When a substitutional cadmium atom (Cd_Nb) in Nb (niobium metal) in Im-3m, cubic is calculated with r²SCAN (remark: not checked against measurements), the dissolution energy of Cd, referenced to bulk Cd is 0.29 eV. When lanthanum incorporated on the titanium sublattice (La_Ti) in Ti3SiC2 (titanium silicocarbide) in P6_3/mmc, hexagonal (the lowest of the inequivalent sites) is calculated with optB86b-vdW on r²SCAN geometries (remark: not checked against measurements), the La impurity formation energy, referenced to bulk La and bulk Ti is 2.96 eV. When Ta on Si's site in Mo3Si in Pm-3n is calculated with RPBE on r²SCAN geometries (remark: not checked against measurements), the Ta impurity formation energy, referenced to bulk Ta and bulk Si is 1.84 eV. When Si on Al's site in RhAl in Pm-3m is calculated with optB86b-vdW on r²SCAN geometries (remark: not checked against measurements), the Si impurity formation energy, referenced to bulk Si and bulk Al is 1.04 eV. We ran r²SCAN on sodium incorporated on the titanium sublattice (Na_Ti) in TiC (titanium monocarbide) in Fm-3m, cubic (remark: not checked against measurements) and found that its Na impurity formation energy, referenced to bulk Na and bulk Ti is 7.85 eV. We ran r²SCAN on an Na atom inserted into amorphous Ta4N (relaxed from the largest voids, mean over sites) (remark: not checked against measurements; a learned potential made the glass) and found that its heat of solution relative to bulk Na is 2.49 eV. We ran PBEsol on r²SCAN geometries on silicon incorporated on the phosphorus sublattice (Si_P) in MoP (molybdenum phosphide) in P-6m2, hexagonal (rich limits set by the pure elements or spontaneous vacancies, ignoring other compounds) (remark: not checked against measurements) and found that its dissolution energy of Si from bulk Si (Mo-rich) is -0.80 eV and its dissolution energy of Si from bulk Si (P-rich) is 0.73 eV. We ran DD-PBE0 on r²SCAN geometries on an Li atom inserted into amorphous HfO2 (charge +1, Fermi level at mid-gap, mean over cells' lowest sites) (remark: not checked against measurements; a learned potential made the glass) and found that its solution energy relative to a free Li atom is -3.94 eV. When indium incorporated on the aluminum sublattice (In_Al) in V2AlC (vanadium aluminum carbide) in P6_3/mmc, hexagonal is calculated with RPBE on r²SCAN geometries (remark: not checked against measurements), the In impurity formation energy, referenced to bulk In and bulk Al is 0.93 eV. When one H2O molecule in Na2Si2O5 (amorphous) (at one cell's lowest site, centred 0.79 Å from the nearest atom of the undisturbed glass, closest contact H to O 1.51 Å) is calculated with r²SCAN+rVV10 (remark: not checked against measurements; a learned potential made the glass; bonds of the glass change; for the intact gas, which may also react with the glass), the E(host + dissolved gas) − E(host) − E(free gas) is -1.15 eV and the ΔZPE of dissolution is 0.11 eV. When tungsten incorporated on the zirconium sublattice (W_Zr) in ZrSi2 (zirconium disilicide) in Cmcm, orthorhombic is calculated with RPBE on r²SCAN geometries (remark: not checked against measurements), the W impurity formation energy, referenced to bulk W and bulk Zr is 2.71 eV. We ran r²SCAN on r²SCAN+rVV10 geometries on one Ne atom in Zr2Al2O7 (amorphous) (at one cell's lowest site, centred 2.04 Å from the nearest atom of the undisturbed glass, closest contact Ne to O 2.46 Å) (remark: not checked against measurements; a learned potential made the glass; bonds of the glass change) and found that its E(host + dissolved gas) − E(host) − E(free gas) is 0.99 eV. We ran r²SCAN on Ag on N's site in TiTaN2 in I41/amd (an ordered alloy) (remark: not checked against measurements) and found that its E_sol(Ag) vs. bulk Ag and N2 is 8.25 eV. We ran r²SCAN on magnesium incorporated on the molybdenum sublattice (Mg_Mo) in MoC (molybdenum monocarbide) in P-6m2, hexagonal (remark: not checked against measurements) and found that its Mg impurity formation energy, referenced to bulk Mg and bulk Mo is 3.52 eV. We ran RPBE on rescaled r²SCAN geometries on an interstitial chlorine atom (Cl_i) in TiAlN2 in I4_1/amd, tetragonal (most stable site, Cl taken from Cl2 gas) (remark: not checked against measurements; the small cell strains the interstitial, raising its energy) and found that its solution energy E_sol excluding zero-point energy is 7.24 eV and its solution energy including r2SCAN zero-point energy is 7.29 eV. We ran r²SCAN on an Au atom inserted into amorphous Si3N4 (charge +1, Fermi level at mid-gap, mean over cells' lowest sites) (remark: not checked against measurements; a learned potential made the glass; the guest binds to a flaw of the glass in some cells; the glass settled further in some cells) and found that its heat of solution relative to bulk Au is 2.32 eV and its solution energy relative to a free Au atom is -1.11 eV. When Cl trapped at a vacancy of N in HfN in Fm-3m (Cl next to 6 Hf and 12 N, including the vacancy's formation, Cl taken from HCl with release of H2, removed N referred to the pure element) is calculated with r²SCAN+rVV10 on rescaled r²SCAN geometries (remark: not checked against measurements), the solution energy E_sol excluding zero-point energy is 6.38 eV and the solution energy including r2SCAN zero-point energy is 6.40 eV. When Sb on W's site in W in Im-3m is calculated with r²SCAN (remark: not checked against measurements), the dissolution energy of Sb, referenced to bulk Sb is 2.09 eV. We ran optB86b-vdW on r²SCAN geometries on Mo on Al's site in PtAl2 in Fm-3m (remark: not checked against measurements) and found that its Mo impurity formation energy, referenced to bulk Mo and bulk Al is 2.41 eV. We ran r²SCAN on rhodium incorporated on the cobalt sublattice (Rh_Co) in CoSi2 (cobalt disilicide) in Fm-3m, cubic (remark: not checked against measurements) and found that its Rh impurity formation energy, referenced to bulk Rh and bulk Co is -0.20 eV. We ran RPBE on r²SCAN geometries on lanthanum incorporated on the aluminum sublattice (La_Al) in Mo3Al in Pm-3n, cubic (remark: not checked against measurements) and found that its La impurity formation energy, referenced to bulk La and bulk Al is 5.29 eV. When antimony incorporated on the titanium sublattice (Sb_Ti) in TiSi2 (titanium disilicide) in Fddd, orthorhombic (rich limits set by the pure elements or spontaneous vacancies, ignoring other compounds) is calculated with r²SCAN (remark: not checked against measurements), the dissolution energy of Sb from bulk Sb (Ti-rich) is 5.62 eV and the dissolution energy of Sb from bulk Sb (Si-rich) is 4.03 eV. When an Ru atom inserted into amorphous GeSe (charge -1, Fermi level at mid-gap, mean over cells' lowest sites) is calculated with PBEsol on r²SCAN geometries (remark: not checked against measurements; a learned potential made the glass; charge or spin leaves the guest in some cells; an electronic state is unsure), the heat of solution relative to bulk Ru is -0.24 eV and the solution energy relative to a free Ru atom is -8.01 eV. When one He atom in amorphous Y2Si2O7 (at one cell's lowest site, centred 2.51 Å from the nearest atom of the undisturbed glass, closest contact He to O 2.54 Å) is calculated with PBE0-D3(BJ) on r²SCAN+rVV10 geometries (remark: not checked against measurements; a learned potential made the glass), the E(host + dissolved gas) − E(host) − E(free gas) is 0.06 eV.